Simulation summary

compound, system, functional, remark, transition level above valence band of Si0.25Ge0.75 (+2/+1) [eV], transition level above valence band of Si0.25Ge0.75 (+1/0) [eV]
a regular Si-Si bond with added 2 H near the interface of SiO2 on relaxed Si0.25Ge0.75(001), 0.7 Å into the Si0.25Ge0.75 from interface 2, TASK, one site in one model; one charge is only metastable; the passivant doesn't stay bonded at the defect; the defect moves or rebonds away from this site; the same calculation in HSE06 missed its lab check, -0.54, -3.52